Computed values

* CuTi4Si4(010) slab (C2/m, monoclinic), film thickness 7.2 Å: HSE06 WF 4.15 eV
* Al2SrBa(110) slab (Cmcm, orthorhombic), film thickness 8.8 Å: PBEsol WF 2.76 eV
* Nb2Hf2CN2(100) slab (Imm2, orthorhombic), film thickness 8.8 Å: HSE03 WF 3.09 eV
* Zn2AgY3(101) slab (P4/mmm, tetragonal), film thickness 6.7 Å: LDA WF 2.85 eV
* VCsSe3(110) slab (C222_1, orthorhombic), film thickness 19.4 Å: LDA WF 3.86 eV
* VTaSi(001) slab (Pnma, orthorhombic), film thickness 11.8 Å: SCAN+rVV10 WF 4.48 eV
* RhPt2B (Pmmn), (100) surface, 4.2 Å film: r2SCAN WF 5.12 eV
* TaZr3Te8 (R-3m, rhombohedral), two-dimensional (2D) nanosheet, 2-layer stack: HSE06+D3(BJ) WF 4.71 eV
* CrCoP2(110) slab (Pmc2_1, orthorhombic), film thickness 8.2 Å: r2SCAN+rVV10 WF 5.34 eV
* InAsS3, neutral As-on-S antisite defect (next to 2 As and 1 In) in a sheet, 20 atoms per supercell: LDA (remark: doubtful) WF 5.75 eV
* PtTiSi2(010) slab (Pmn2_1, orthorhombic), film thickness 5.6 Å: r2SCAN+SOC WF 4.31 eV
* Hf2WSi2 (P4/mbm), (100) surface, 16.5 Å film: rVV10 WF 4.33 eV
* HfTiCu3 (P4/nmm), (100) surface, 9.5 Å film: PBEsol WF 3.96 eV
* IrRu(110) slab (I4_1/amd, tetragonal), film thickness 5.4 Å: LDA WF 4.93 eV
* BiSeBr, Sb substituting for Se in a sheet, 1 in 12: r2SCAN+D3(BJ)-ATM (remark: doubtful) WF 6.01 eV
* NiIrCr(010) slab (P2_1/m, monoclinic), film thickness 10.4 Å: HSE06 WF 5.11 eV